Simulation summary

Task: estimate the PET-OMat-S (machine-learned potential) result for SrAg2SiS4 (I222).
Answer: compression modulus 43 GPa

Q: What does r²SCAN+rVV10 give for GaAlSeS (P3m1)?
A: The formation energy per atom is -0.86 eV/atom.